Calculated properties

CSe<sub>2</sub> (carbon diselenide) (P4<sub>2</sub>/mnm) by rev-vdW-DF2 (remark: doubtful) -> hole effective mass (harmonic mean over directions) 1.017 m₀
Cu2AuInTiSe4 (P-42m) by r2SCAN -> hole effective mass (harmonic mean over directions) 0.866 m₀